Q: What does r²SCAN+rVV10 give for AuBa4Cl2Rh in P2/m, monoclinic?
A: The resistivity times mean free path along worst axis is 133 ×10⁻¹⁶ Ω m² and the spin polarisation of current is -9 %.

Task: estimate the DFT (r2SCAN) result for La3In3Ga in C2/m.
Answer: field gradient Vzz (Ga) 2.29 ×10²¹ V/m², field gradient's asymmetry (Ga) 0.11, quadrupole coupling size (Ga) 9.49 MHz and highest NQR line (Ga) 4.75 MHz